Simulation summary

LDA (VWN) run on CuAuSn (space group I4/mmm), (100)-oriented surface, 8.1 Å thin film (remark: doubtful: the k-mesh, or the interpolation on it, may be too coarse) finished: electronic DOS in a window of about ±0.2 eV centered on the Fermi energy = 0.330 states/eV per atom
DFT-PBEsol run on PtPd3Ni2Si3 (space group Amm2), (010) surface, 15.9 Å film finished: electronic DOS in a window of about ±0.2 eV centered on the Fermi energy = 0.296 states/eV per atom